Simulation summary

P substituting for Ga in ZB GaAs (charge +1, spin 1/2, about C3v symmetry, nucleus: As with 1 P at 2.46 Å and 3 Ga at 2.48 to 2.49 Å, with the most spin, mean of 3 alike) was studied in r2SCAN on HSE06 geometries, where its quadrupole coupling eQVzz/h of ⁷⁵As equals 130 MHz and its net spin on the atom (in its Voronoi cell) equals 0.161 electrons.